Calculated properties

compound; case; functional; remark; surface stress fxx (x along the 5.06 Å cell edge, tensile > 0) [N/m]; surface stress component perpendicular to the 5.06 Å axis (positive in tension) [N/m]; unsigned shear surface stress along the cell's 5.06 Å side [N/m]
free-standing (100) slab of antipolar orthorhombic (Pbca) Hf0.5Zr0.5O2 with 7 cation layers; indexed on a 10.0 × 5.2 × 5.1 Å cell, Hf and Zr in alternate planes, bare; r²SCAN+rVV10; not checked against measurements; 0.37; 2.79; 3.98